Simulation summary

* orthorhombic LaRhPdAu in Pmmm, No. 47: hybrid DFT (HSE06) density of electronic states g(E) within roughly 0.2 eV on either side of the Fermi level 0.247 states/eV per atom, mean carrier speed at the Fermi energy 7.473 10⁵ m/s
* cubic LiHfCu$_4$ in F$\bar{4}$3m, No. 216: LAK density of electronic states g(E) within roughly 0.2 eV on either side of the Fermi level 0.523 states/eV per atom
* tetragonal Rh$_4$CuAl$_5$ in P4/mmm, No. 123: revTPSS density of electronic states g(E) within roughly 0.2 eV on either side of the Fermi level 0.237 states/eV per atom
* cubic SrAg$_2$Y in Fm$\bar{3}$m, No. 225: DFT (LDA) density of electronic states g(E) within roughly 0.2 eV on either side of the Fermi level 0.735 states/eV per atom, mean carrier speed at the Fermi energy 5.251 10⁵ m/s, isotropic shear modulus μ (Hill approximation) 23.09 GPa, isotropic Young's modulus in the Voigt–Reuss–Hill (VRH) scheme 61.36 GPa, elastic tensor component C$_{11}$ 85.05 GPa, elastic tensor component C$_{12}$ 47.05 GPa